First-principles data

Within r²SCAN, Li on Al's site next to Mg on Al's site in wurtzite AlN (space group P63mc) (in its lowest form at each charge) (remark: not checked against measurements) is found to have a relaxation volume (charge -1, Fermi level at the valence band top) of 8.7 Å³, a relaxation volume (charge -1, Fermi level at the conduction band bottom) of 1.9 Å³, a slope of the formation energy with tensile biaxial strain in the (001) plane (charge -1, Fermi level at the valence band top) of -335 meV/%, a slope of the formation energy with tensile strain under uniaxial stress along [100] (charge -1, Fermi level at the valence band top, minimum over orientations) of -145 meV/% and a slope of the formation energy with tensile strain under uniaxial stress along [100] (charge -1, Fermi level at the valence band top, maximum over orientations) of -107 meV/%.
Within transition-state theory with Eckart tunneling on ωB97M-V//ωB97X-D3(BJ), the vapor-phase conversion of IrCl(CO)3 into Ir(SiH2Cl)Cl2(CO)3 via SiH2Cl2 oxidative addition (remark: this method missed its lab check on rates; may be far slower at low pressure) is found to have a log10 of the rate constant in cm³ molecule⁻¹ s⁻¹ (100 °C, high-pressure limit) of -30.0, a log10 of the rate constant in cm³ molecule⁻¹ s⁻¹ (200 °C, high-pressure limit) of -26.9, a log10 of the rate constant in cm³ molecule⁻¹ s⁻¹ (300 °C, high-pressure limit) of -24.9 and a log10 of the rate constant in cm³ molecule⁻¹ s⁻¹ (400 °C, high-pressure limit) of -23.4.
Within harmonic transition-state theory on optB88-vdW//rev-vdW-DF2, IrF6* + B* → IrF5* + BF* on Ir(111) predosed to 21.3 B per nm² (supercell area of 1.03 nm²) (remark: the same calculation in rev-vdW-DF2 missed its lab check on clean surfaces' barriers; the surface itself rearranges; an adsorbed state may be short-lived; the search may have missed a lower arrangement of the layer; the barrier may be too low, as DFT didn't follow the whole path; only an estimate, as no saddle converged; may be too fast, as any rise to the separated fragments isn't counted) is found to have a log10 of the forward rate constant in s⁻¹ (200 °C, per site at unit coverages) of 2.0, a log10 of the forward rate constant in s⁻¹ (300 °C, per site at unit coverages) of 3.8 and a log10 of the forward rate constant in s⁻¹ (400 °C, per site at unit coverages) of 5.0.
P21/c ZrO2 co-doped with 6.25% La on the cation sublattice and 3.12% Cl on the anion sublattice (fully relaxed, single Zr30La2O62Cl2 SQS) was studied in r²SCAN (remark: not checked against measurements), where its calculated band gap (counting any defect levels) equals 4.07 eV.
Within RPBE on r2SCAN geometries, Au diffusion via vacancies in N1 Ta1 (space group P-62m) (on the Ta sublattice, in a pair with one Ta vacancy) (remark: not checked against measurements; may not be converged with the cell's size) is found to have a solute-vacancy binding energy (positive if they attract) of 0.14 eV.
A C atom (in C5H4; bonded to 2 C, and to 2 Cu of the surface) of the adsorbed product of the step C5H5* → C5H4* + H* (earlier: Cp is adsorbed alone) on pristine Cu(111) (θ = 1.14 nm⁻²) was studied in r2SCAN on r2SCAN+rVV10 geometries (remark: the product may have lower forms), where its Bader charge of C (ground state) equals -0.26 e, its Bader charge of C (with the core hole, counting its charge) equals -1.10 e and its adsorbate's gain of Bader electrons with the core hole (which overstates the charge transfer) equals 0.84.
An ordered monolayer of the thiol C12H26S (R-SH → RS* + ½ H2, R = dodecyl) on pristine RuAl(110) was studied in r2SCAN+rVV10 on rev-vdW-DF2 geometries (remark: this kind of calculation missed its lab check; r2SCAN+rVV10's magnetism here may be an artefact), where its packing density with the lowest energy per molecule (out of 3.19, 3.99 and 5.32) equals 3.99 molecules/nm².
Within harmonic transition-state theory on RPBE//rev-vdW-DF2, the Ti(CH3)Cl3* → Ti(CH2)Cl3* + H* step on Al3Ti(110) with Al termination and 17.1 H per nm² preadsorbed (supercell area of 1.4 nm²) (remark: the search may have missed a lower arrangement of the layer; a lower path may have been missed; any barrier to entering the layer is left out; may be too fast, as any rise to the separated fragments isn't counted) is found to have a log10 of the reaction probability per collision from the gas (300 °C, if the layer doesn't block it) of -16.7.